DFT results

Calculations on Pt2SnSi (Pmn21) with PBE (remark: doubtful: it includes the strain energy of another functional's geometry) yield a formation energy from the elements of -0.51 eV per atom.

Calculations on Ti4AlC2As (P-6m2) with PBEsol yield a formation energy from the elements of -0.87 eV per atom.

Calculations on Al4B4N7Sb (Pmm2) with MACE-MPA-0 (machine-learned potential) (remark: doubtful: it includes the strain energy of another functional's geometry) yield a formation energy from the elements of -0.41 eV per atom.

With LAK, we obtain for ZrSe2 (P42/nmc) (remark: doubtful: it includes the strain energy of another functional's geometry) a formation energy from the elements of -1.17 eV per atom.

Calculations on Ag2In2SeS3 (C2) with AM05 (remark: doubtful: it includes the strain energy of another functional's geometry) yield a formation energy from the elements of -0.38 eV per atom.

With LDA, we obtain for Pb4S2SeTe (Pm) (remark: doubtful: it includes the strain energy of another functional's geometry) a formation energy from the elements of -0.46 eV per atom.

Calculations on Ta2Nb4C3 (C2/m) (C2/m site ordering, fraction of unlike pairs = 39%) with PBEsol yield a formation energy from the elements of -0.59 eV per atom.

Calculations on Si3C2Ge (Imm2) with vdW-DF-C09 yield a formation energy from the elements of 0.11 eV per atom.

With PBE, we obtain for WNi2Al (Fm-3m) a formation energy from the elements of -0.16 eV per atom.

With MS2, we obtain for CuInSn (I4mm) (remark: doubtful: it includes the strain energy of another functional's geometry) a formation energy from the elements of 0.08 eV per atom.

With rev-vdW-DF2, we obtain for NbMoRu6 (P4/mmm) a formation energy from the elements of -0.06 eV per atom.

With PBE, we obtain for LiAgTa2O6 (R3) a formation energy from the elements of -2.33 eV per atom.

Calculations on westerveldite (FeAs) with PBEsol (remark: not the ground state; doubtful) yield a formation energy from the elements of -0.30 eV per atom. Experiment gives it a formation enthalpy of -43.51 kJ/mol (westerveldite, 298.15 K).

With PBE+D4, we obtain for Ba2ZnBi2 (Ibam) (remark: doubtful: it includes the strain energy of another functional's geometry) a formation energy from the elements of -0.69 eV per atom.

With PBE, we obtain for TaNbW2 (C2/m) (C2/m site ordering, fraction of unlike pairs = 67%) a formation energy from the elements of -0.06 eV per atom.

Calculations on GaInAsSb (P3m1) with rSCAN (remark: doubtful: it includes the strain energy of another functional's geometry) yield a formation energy from the elements of -0.31 eV per atom.

Calculations on Co3Pt3Ni2 (Pmm2) with LDA (remark: doubtful: it includes the strain energy of another functional's geometry) yield a formation energy from the elements of -0.04 eV per atom.

With r²SCAN+D3(BJ), we obtain for Ga4TeSe2S (P3m1) a formation energy from the elements of -0.62 eV per atom.

Calculations on GeWO5 (Amm2) with PBEsol yield a formation energy from the elements of -1.77 eV per atom.

With PBEsol, we obtain for HfZrO4 (R-3m) a formation energy from the elements of -3.57 eV per atom.

Calculations on In4B2P3Sb3 (P3m1) with r²SCAN+rVV10 (remark: doubtful: it includes the strain energy of another functional's geometry) yield a formation energy from the elements of 0.03 eV per atom.

Calculations on TiNiGePb (Pmn21) with PET-OMat-S (machine-learned potential) yield a formation energy from the elements of -0.21 eV per atom.

With LDA, we obtain for Ge4SnSeTe4 (R3m) a formation energy from the elements of -0.13 eV per atom.

Calculations on K2PbBrF6 (Fm-3m) with LDA yield a formation energy from the elements of -2.11 eV per atom.